Simulation summary

Calculations on a (10$\bar{1}$2)-oriented CSnV$_2$ MAX phase surface (P6$_3$/mmc, #194) with DFT (r2SCAN) yield a vacuum work function of 3.8 eV.